DFT results

RPBE gives the Ti-for-Ni substitution at the coincidence-type interphase boundary between (110)-oriented NiAl and (0001)-oriented Ru (1 solute per 0.93 nm², 8:15 surface unit cell match, twist angle 30°, Ru strain -0.2% and -2.2%) (remark: not checked against measurements; an idealized interface, with no sites tried inside the Ru) an impurity segregation energy at the most favourable site with respect to a substitutional lattice site in bulk NiAl (negative = exothermic) of -1.73 eV.

r2SCAN+rVV10 predicts that the etch step (*Ge)3GeI + HI(g) → (*Ge)2GeI2 + *GeH (HI breaking the Ge-Ge back bond) on Ge(111) with a full layer of H, one on each top Ge atom (1.25 nm^2 surface supercell) has a zero-point correction to the adsorption energy before reaction of 0.03 eV.

r²SCAN gives interstitial Rh diffusion in NbC in #225 a Bader charge on Rh at the saddle point of -0.25 e, a m_Rh at the TS of 0 μ_B, a V$_{rel}$ (saddle point) of 23.3 Å3, a shortest Rh-C interatomic distance at the saddle point of 1.93 Å and a shortest Rh-Nb interatomic distance at the saddle point of 2.12 Å.

HISS gives a single arsenic vacancy near the interface of fully strained Al$_{0.25}$Ga$_{0.75}$As on (001)-oriented GaAs (in the Al$_{0.25}$Ga$_{0.75}$As, 5.0 Å away from interface 1, site bonded to 1 aluminum and 3 gallium atoms) (remark: one site in one model; the defect moves or rebonds away from this site; includes a wider rearrangement of the stack; not converged with the cell's size; the same calculation in HSE06 missed its lab check) an effective U for charge state -2 of -0.46 eV.